Calculated properties

When a surface Ga atom (bonded to 4 O; 1.8 Å below the adsorbate-free surface's top heavy atom) beside reacted Si2Cl6 (split into Cl4Si2 (on O) and 2 × Cl (on Ga)) on bare (010) β-Ga2O3 (coverage 0.73 × 10¹⁴ cm⁻²) is calculated with HSE06 ΔSCF on r2SCAN+rVV10 geometries (remark: its lab check passed, but had no case like this; the surface is metastable, as it has a lower form; other products may be lower), the gallium 2p3/2 core-electron binding energy shift (ΔCEBE) from the same level in the substrate is 0.93 eV.
We ran HSE06 ΔSCF on r2SCAN+rVV10 geometries on a surface Ga atom (bonded to 3 N, and to F of the adsorbate; 0.1 Å above the adsorbate-free surface's top heavy atom; one of 2 alike) beside reacted SF6 (split into F3S (on N), F (on N) and 2 × F (on Ga)) on GaN(10-10) (clean surface) (coverage 1.01 × 10¹⁴ cm⁻²) (remark: its lab check passed, but had no case like this; other products may be lower) and found that its gallium 2p3/2 core-electron binding energy shift (ΔCEBE) from the same level in the substrate is 0.50 eV.
When a surface Ga atom (bonded to 4 O, and to O of the adsorbate; 2.3 Å below the adsorbate-free surface's top heavy atom) beside the adsorbed product of the step O-GaEt2* + H2O → O-GaEt(OH)* + C2H6 (earlier: GaEt3 binds at O-H and loses Et as C2H6) on amorphous InGaZnO4 bearing 6.9 OH groups per square nanometer (coverage 0.86 × 10¹⁴ cm⁻²) is calculated with HSE06 ΔSCF on r2SCAN+rVV10 geometries (remark: its lab check passed, but had no case like this; one small patch, and a learned potential made the glass; the surface is metastable, as it has a lower form; the product may have lower forms), the gallium 2p3/2 core-electron binding energy shift (ΔCEBE) from the same level in the substrate is 0.26 eV.